Simulation summary

r2SCAN+rVV10 with HSE06 band edges gives a Sb-for-Te substitution (SbTe) in sulvanite-type copper tantalum telluride a transition level above valence band (0/-1) of 0.27 eV and a transition level below conduction band (0/-1) of 1.45 eV.